With rev-vdW-DF2, we obtain for a sheet of Cr2SOBr2 (remark: doubtful: it includes the strain energy of another functional's geometry) a ΔE_mix vs. isostructural 2D CrSBr and 2D CrOBr of 181.0 meV/atom.